Computed values

Task: estimate the r2SCAN+rVV10 result for AgO2 in P-3m1, no. 164.
Answer: magnetic moment per atom 0.00 μB per atom

Q: What does HSE06, of the electrons alone, at long wavelengths give for BaPt in Fm-3m?
A: The birefringence Δn is 0.000 and the refractive index (RI) is 3.625.

Task: estimate the r2SCAN+rVV10 result for MgAs2Te4 in R-3m, no. 166.
Answer: G 21 GPa and modulus of elasticity in tension 53 GPa

Task: estimate the r2SCAN+U result for Mo3V2O14 in Pna2_1, no. 33.
Answer: static k value 28.7

Task: estimate the DFT (r2SCAN) result for Cr3BN in Cmcm, no. 63.
Answer: maximum on-site magnetic moment 1.54 μB, magnetization 0.00 T and magnitude of the spin polarisation P at the Fermi energy 0.00 %

Task: estimate the DFT (r2SCAN) result for ordered GeSiI0.5Br0.5 in P2/m, no. 10 (remark: or more).
Answer: heaviest principal electron mass 50 m₀

Task: estimate the DFT (r2SCAN) result for InPS in P213.
Answer: ΔEf -0.39 eV per atom

Q: What does r2SCAN+rVV10 give for Mo8C15O8N3Cl16 in C2 (remark: the magnetic order is undecided)?
A: The magnetic moment per atom is 0.05 μB per atom.